[PBEsol on r²SCAN+rVV10 geometries] oxygen-deficient Al-doped rutile TiO2 (2 Ti-site Al and 1 O vacancy in 16 f.u.), film orientation: (001), biaxial strain: +1%, space group: Cm, configuration: lowest in energy found, axes: ideal rutile cell with a ≤ b (remark: this method missed its lab check; the rutile cell can't hold a distortion that may lower it): aa component of the electronic dielectric tensor = 6.13, ε∞ along b = 6.13, optical dielectric constant along the c axis = 7.66
[DFT (PBEsol)] anatase cell of 8 TiO2 units with 6 of its titanium atoms replaced by germanium, single SQS, zero stress, space group C2/m, ideal anatase axes with a ≤ b (remark: the same calculation in PBEsol on the r2SCAN+rVV10 structure missed its lab check): aa component of the electronic dielectric tensor = 4.62, ε∞ along b = 4.61, optical dielectric constant along the c axis = 4.67